RPBE at r2SCAN's lattice run on BN (F-43m), vacancy of B next to interstitial H, charge -1, C1 but nearly C3v symmetry finished: bond length H-N (at the defect) = 1.045 Å, distance H···N (to the nearest acceptor that the defect's H faces) = 1.91 Å